First-principles data

## low-density amorphous InGaZnO₄ (5.24 g/cm³), Zn atom (bonded to 3 O at 1.86 to 1.97 Å), quenched structure 8, no defects
r²SCAN with semicore states results
remark: such values missed their lab check; a learned potential made the glass
zinc-67 quadrupolar coupling C_Q: 55.5 MHz

## In-Zn-O in the amorphous phase (In:Zn at. ratio 1:3), Zn atom (bonded to 4 O; 3.81 Å from the defect) at an O vacancy holding two H (charge 0; as two H on metals; the missing O was bonded to 2 In and 2 Zn; nearest metals Zn at 1.9 Å, Zn at 2.3 Å, In at 2.4 Å, In at 2.6 Å and Zn at 2.7 Å)
HSE06 on r²SCAN geometries results
remark: such values missed their lab check; a learned potential made the glass; includes a lasting rearrangement of the glass
zinc-67 quadrupolar coupling C_Q: 25.3 MHz

## amorphous multicomponent oxide with In, Ga and Zn cations in a mole ratio of 1:3:6, Zn atom (bonded to 4 O; 3.80 Å from the defect) at interstitial H (charge +1; as a hydroxyl; nearest metals Zn at 2.4 Å, Ga at 2.5 Å, Zn at 2.6 Å, Zn at 2.8 Å and Zn at 2.9 Å)
LAK on r²SCAN geometries results
remark: such values missed their lab check; a learned potential made the glass
zinc-67 quadrupolar coupling C_Q: -15.4 MHz

## amorphous Ga-Zn oxide (Ga:Zn = 1:2), Zn atom (bonded to 4 O; 3.23 Å from the defect) at interstitial H (charge +1; as a hydroxyl; nearest metals Zn at 2.3 Å, Zn at 2.4 Å, Ga at 2.5 Å, Zn at 2.5 Å and Zn at 2.6 Å)
HSE06 on r²SCAN geometries results
remark: such values missed their lab check; a learned potential made the glass
zinc-67 quadrupolar coupling C_Q: 12.1 MHz

## amorphous multicomponent oxide with In, Ga and Zn cations in a mole ratio of 1:1:2, Zn atom (bonded to 3 O and 1 H; to 4 O without the defect; 1.94 Å from the defect) at an O vacancy holding one H (charge -1; as H on metal; the missing O was bonded to 2 In and 2 Zn; nearest metals Zn at 1.6 Å, In at 1.9 Å, Zn at 2.3 Å, In at 2.8 Å and Zn at 3.5 Å)
HSE06 on r²SCAN geometries results
remark: such values missed their lab check; a learned potential made the glass; metals trap two of the electrons, and in HSE06 such forms are almost never as stable as charge +1
zinc-67 quadrupolar coupling C_Q: 33.6 MHz

## amorphous In-Ga-Zn oxide (In:Ga:Zn = 2:1:1), Zn atom (bonded to 4 O at 1.92 to 1.99 Å), defect-free, quenched sample 4
DFT (r2SCAN) results
remark: such values missed their lab check; a learned potential made the glass
zinc-67 quadrupolar coupling C_Q: -4.8 MHz
ηQ: 0.81